crystal	space group	case	method	result
Cs4CdSb4As10(20-1)	C2	-	r2SCAN+rVV10	specific surface energy 0.17 J/m2
TiNbAl2	I4/mmm	-	DFT (PBEsol)	net spin moment 0.00 Bohr magnetons per atom
B3S4Br	P3121	start: r²SCAN	G0W0 from r2SCAN	min. Eg^dir (G0W0, r2SCAN start) 5.14 eV; minimum direct gap minus fundamental gap from G0W0 on top of r2SCAN 0.00 eV
KYTe2(10-11)	R-3m	-	r2SCAN+rVV10	specific surface energy 0.55 J/m2